DFT results

[HSE06] Ag1 Au6 Li1 in #65: DOS near E_F (about ±0.4 eV) = 0.236 states/eV per atom, ω_max(Γ) of the simulation cell = 274.1 cm-1
[r2SCANh] As2 Ca2 Sr1 in #164: calculated VBM–CBM gap = 2.38 eV
[PBEsol] YHfIrZn in F-43m (remark: without LO-TO splitting): top zone-centre optical mode = 195 cm-1
[PBEsol] hcp cobalt metal (remark: doubtful): ⟨v_F⟩ = 3.468 10⁵ m/s